Calculations on Li4Sr3SnGeN6 (Cm) with SevenNet-0 (machine-learned potential) (remark: doubtful: the cell and its end members may not have kept one structure) yield an energy relative to the composition-weighted average of Li4Sr3Ge2N6 and Li4Sr3Sn2N6 in their C2/m forms of 2.096 meV/atom.